Computed values

[DFT-r2SCAN] Cu substituting for Ni at the Σ5 (310)[001] symmetric tilt grain boundary in CsCl-type NiAl, substituting for Ni 2.0 Å from the boundary plane, one solute atom per 0.78 nm² (remark: not checked against measurements): segregation energy from a substitutional site in bulk NiAl (negative if bound) = -0.09 eV